DFT results

compound, space group, case, method, result
PtPd4Cu4, I4/mmm, "(001) surface, 7.4 Å film", PBEsol, work function φ 5.08 eV
Sr2InReO6, P21/c, "(010) surface, 11.5 Å film", HSE06, computed E_g 1.51 eV